Crystal; System; Method; Remark; N 1s core-electron binding energy (CEBE) from the adsorbate-free substrate's vacuum level on a scale anchored to one measured line [eV]; ΔBE(N 1s) vs. the substrate peak [eV]; Initial-state N 1s chemical shift referenced to the substrate signal [eV]; Final-state contribution to the N 1s core-level shift relative to the substrate peak [eV]
β-Si3N4(0001) termination carrying 6.0 NH2 + 6.0 NH per nm²; "surface N atom (bonded to 2 Si, and to Hf of the adsorbate; 1.4 Å below the adsorbate-free surface's top heavy atom) beside the adsorbed product of the step N-H* + Hf(OMe)4 → N-Hf(OMe)3* + MeOH, coverage 0.67 × 10¹⁴ cm⁻²"; r2SCAN ΔSCF on r2SCAN+rVV10 geometries; "its lab check passed, but had no case like this; the product may have lower forms"; 399.54; -0.88; -0.77; -0.11